Formula  Symmetry  System  Method  Remark  Result
wurtzite lithium bromide  P6_3mc  -  the RPA on a second structure type (on r2SCAN's orbitals)  -  relative energy of the rocksalt phase in the random-phase approximation 3 meV atom⁻¹
sodium oxide (Na2O)  Fm-3m  -  r2SCANh  -  calculated energy band gap 3.41 eV
KGaTe2  I-42d  -  the relaxation of a second structure type (r2SCAN+rVV10)  -  DFT band gap change on transformation to the α-NaFeO2-type structure -1.76 eV; volumetric change ΔV/V on adopting the α-NaFeO2 structure type -13.1 %
Rb3AsS3 (110) surface  P2_13  -  r2SCAN meta-GGA  -  surface energy σ 0.23 J/m^2
Au8Cd (411) surface  I4/mmm  -  r2SCAN meta-GGA  -  surface energy σ 0.90 J/m^2
Y2Hf2N3  C2/m  -  r2SCAN meta-GGA  -  shear modulus 113 GPa; Young's modulus E 277 GPa
spinel Cu2GeO4  -  -  r2SCAN meta-GGA  -  magnetic moment per atom 0.00 μ_B/atom
bcc tantalum  -  -  r2SCAN meta-GGA  -  relative excess of the density of states just below the Fermi level over that just above 20.7 %; electronic density of states N(E) just above or just below EF, whichever is smaller 1.07 per eV per atom
ZrSnO4 (110) surface  P2/c  -  r2SCAN meta-GGA  -  surface energy σ 1.42 J/m^2
Hf2ZrO  Cc  -  the RPA on formation and cohesion (on r2SCAN's orbitals)  from hcp Zr  energy of formation from the elements within the RPA -1.44 eV per atom
MnFe3Al (102) surface  P2_1/c  -  r2SCAN meta-GGA  -  surface energy σ 2.12 J/m^2
K2ZnTe2  P-4m2  -  r2SCAN+rVV10  -  compression modulus 27 GPa
MnCu5  C2/m  -  r2SCAN meta-GGA  -  maximum local magnetic moment 3.83 Bohr magnetons; net magnetization 0.67 T; unsigned degree of spin polarisation at EF 23 %; min(E_non-FM) − EFM 27 meV per magnetic atom
GdAlF6  Fm-3m  -  r2SCAN meta-GGA  the magnetic order is undecided  magnetic moment per atom 0.88 μ_B/atom
Rh2MnSb (213) surface  I4/mmm  -  r2SCAN meta-GGA  -  surface energy σ 1.35 J/m^2
V4Al2CN  P-3m1  -  r2SCAN meta-GGA  -  formation enthalpy -0.72 eV per atom
Li2SbSe3  P-1  -  r2SCAN meta-GGA  -  shear modulus 8 GPa; Young's modulus E 21 GPa
Ti3GeO8 (101) surface  C222  -  r2SCAN meta-GGA  -  E_vac − E_VBM 7.43 eV
RbLiPbO3 (110) surface  Cmcm  -  r2SCAN+rVV10  -  E_vac − E_VBM 5.15 eV
Sr2OTe  P4/nmm  -  HSE06 hybrid DFT  -  volume per atom 31.4 Å^3/atom
Zr3WN6  Ia-3  -  r2SCAN meta-GGA  -  formation enthalpy -1.39 eV per atom
Fe5SiO8  P2_1/c  -  r2SCAN+U  -  volume per atom 10.6 Å^3/atom
Ca2TiO4  I4/mmm  (101) surface  r2SCAN meta-GGA  perhaps lowered by a distortion  surface energy σ 0.97 J/m^2
Si2Se  Cmcm  -  r2SCAN meta-GGA  -  volume per atom 23.6 Å^3/atom